cadmium cyanamide [R-3m]
functional: r2SCAN meta-GGA
elastic constant (C11): 121 GPa
elastic constant (C12): 61.4 GPa
elastic constant (C13): 80.7 GPa
elastic constant (C33): 270 GPa
elastic constant (C44): 10.2 GPa
elastic constant (C14): -0.6 GPa

InAu<sub>2</sub>Sr<sub>3</sub> [P4/mmm]
functional: r2SCAN meta-GGA
interband ε2 (0.5 eV): 50
interband ε2 (0.75 eV): 36
interband ε2 (1 eV): 18
interband ε2 (1.25 eV): 15
interband ε2 (1.5 eV): 9.3
interband ε2 (2 eV): 6.4

C<sub>17</sub>H<sub>11</sub>Cl<sub>2</sub>N<sub>3</sub>Zn [P-1]
functional: r²SCAN+rVV10 shifted to the HSE06 gap
refractive index at long wavelengths: 1.99
electronic permittivity: 3.96
refractive index at 589 nm: 2.18
birefringence at long wavelengths: 0.757
birefringence at 589 nm: 1.049
onset of direct absorption at 1 per μm: 2.36 eV

Sr6La3Cu3Ti3O20 [Cm]
functional: r2SCAN meta-GGA
hole mass (along b): 0.43 m_e
hole mass (along c): 0.96 m_e